DFT results

The band of the symmetric N-H stretch of NH2 bonded to Si (one mode per cell) at the reacting site before the step N-H* + N-Hf(NH2)3* → (N)2Hf(NH2)2* + NH3 (earlier: HfCl4 binds at N-H and loses Cl as HCl, then NH3 replaces the grafted group's Cl with NH2, releasing HCl (three times)) on β-Si3N4(0001) with 6.0 NH2 and 6.0 NH per nm² (1.5 nm² cell) was studied in GGA-PBEsol, where its d_avg of the bonds involved in the stretching mode equals 1.025 angstrom.
Within rev-vdW-DF2, the band of the Si-O stretch of OH bonded to Si (the 3rd highest in wavenumber of 3 such; one mode per cell) at the reacting site after the step (O)2Hf(NEtMe)2* + H2O → (O)2Hf(NEtMe)(OH)* + HNEtMe (earlier: Hf(NEtMe)4 binds at O-H and loses NEtMe as HNEtMe, then the grafted group loses NEtMe as HNEtMe to another O-H) on amorphous SiO2 with 4.1 OH per nm² (1.5 nm² cell) (remark: one small patch, and a learned potential made the glass; the product may have lower forms) is found to have a d_avg of the bonds involved in the stretching mode of 1.652 angstrom.
The band of the Si-H stretch of SiH bonded to three Si (one mode per cell) beside the reacting site before the step Si2H6(g) → SiH3* + SiH3* (at two bonded surface atoms (bare Si and bare Ge)) on H-terminated Si(110) (apart from the reaction site) (1.3 nm² cell) was studied in rev-vdW-DF2, where its d_avg of the bonds involved in the stretching mode equals 1.509 angstrom.
Within rev-vdW-DF2, the band of the Al-O stretch of OH bonded to two Al and Ru (one mode per cell) at the reacting site after the step O-H* + RuCp2 → O-Ru(C5H5)* + CpH on hydroxylated α-Al2O3(0001) surface with 15.3 bridging OH groups per nm² (1.4 nm² cell) (remark: the product may have lower forms) is found to have a d_avg of the bonds involved in the stretching mode of 1.845 angstrom.
Within rev-vdW-DF2, the band of the C-H stretch of CH bonded to two C and two Ta (4 modes per cell) at the reacting site after the step RuCp2 → Ru(C5H5)* + C5H5* on uncovered (110) face of tantalum (1.2 nm² cell) (remark: the product may have lower forms) is found to have a d_avg of the bonds involved in the stretching mode of 1.100 angstrom.
Within rev-vdW-DF2, the band of the Hf-N stretch of NH bonded to three Hf (mixed with the bend of NH bonded to three Hf; the higher in wavenumber of 2 such; one mode per cell) at the reacting site after the step N-H* + HfCl4 → N-HfCl3* + HCl on aminated monoclinic HfO2(001), with 3.8 bridging NH2 and 3.8 bridging OH per nm² (1.1 nm² cell) (remark: the product may have lower forms) is found to have a d_avg of the bonds involved in the stretching mode of 2.081 angstrom.
Within rev-vdW-DF2, the band of the C-O stretch of O bonded to C and Mo (one mode per cell) at the reacting site after the step W(CO)6 → W(CO)5* + CO* on uncovered (110) face of molybdenum (1.1 nm² cell) (remark: the product may have lower forms) is found to have a d_avg of the bonds involved in the stretching mode of 1.292 angstrom.
Within GGA-PBEsol, the band of the Si-S stretch of S bonded to Ge and Si (one mode per cell) at the reacting site after the step S-H* + SiMe3(NMe2) → S-SiMe3* + HNMe2 on germanium (100)-(2×1) surface with one SH group and one hydrogen atom per dimer and the groups lined up on one side of the row (1.3 nm² cell) (remark: the product may have lower forms) is found to have a d_avg of the bonds involved in the stretching mode of 2.182 angstrom.
Within r2SCAN+rVV10, the band of the C-H stretch of CH bonded to two C and Co (2 modes per cell) at the reacting site after the step aniline → NHPh* + H* (aniline dissociates at a bond to H) on uncovered (0001) face of cobalt (0.8 nm² cell) (remark: the product may have lower forms) is found to have a d_avg of the bonds involved in the stretching mode of 1.084 angstrom and a k∥ (Cartesian, interatomic, along the bond) of 32.6 eV/Å².
The band of the antisymmetric C-H stretch of CH3 bonded to Ga (2 modes per cell) at the reacting site after the step O-GaMe2* + H2O → O-GaMe(OH)* + CH4 (earlier: GaMe3 binds at O-H and loses Me as CH4) on amorphous InGaZnO4 surface carrying 6.9 × 10¹⁴ OH/cm² (1.2 nm² cell) was studied in rev-vdW-DF2 (remark: one small patch, and a learned potential made the glass; the product may have lower forms), where its d_avg of the bonds involved in the stretching mode equals 1.099 angstrom.
Within rev-vdW-DF2, the band of the Ru-C stretch of CH2 bonded to C and Ru (mixed with the skeletal bend at C bonded to three C and Ru; the lower in wavenumber of 2 such; one mode per cell) at the reacting site after the step Ru(dmbd)(CO)3 → Ru(dmbd)(CO)2* + CO* (dmbd = 2,3-dimethylbutadiene) on uncovered (111) face of aluminum (1.1 nm² cell) (remark: the product may have lower forms) is found to have a d_avg of the bonds involved in the stretching mode of 2.272 angstrom.
Within rev-vdW-DF2, the band of the antisymmetric Si-F stretch of F bonded to Si (the higher in wavenumber of 2 such; one mode per cell) at the reacting site before the step F* + SiF3* → SiF4 (earlier: SiF4 dissociates at its bond to F) on uncovered (111) face of iridium (1.0 nm² cell) is found to have a d_avg of the bonds involved in the stretching mode of 1.600 angstrom.